According to DFT (PBEsol), a neutral native barium interstitial (Ba_i) in Ba2CaAu3Sn4 [P-4m2, tetragonal] (30-atom cell, from the pure elements) has a formation enthalpy of 0.9 eV.

According to optPBE-vdW, a (11-20) film of Pt2Ag (about 12 Å thick ({110} on the underlying cubic axes), with Cu for the outermost Ag) has a density of states N(E) averaged over approximately E_F ± 0.2 eV of 1.162 states/eV per atom.

At the HSE06 hybrid DFT level, the (11-20) surface of Ga5N2PAs2 [R3m] (3.6 Å film) (remark: doubtful: it includes the strain energy of another functional's geometry) shows a specific surface energy of 0.2 J/m^2.

According to HSE06 hybrid DFT, BaAg2SiSe2Te2 (1 1 0) [Fmm2, orthorhombic] (7.3 Å film) has an E_vac − E_CBM of 3.3 eV.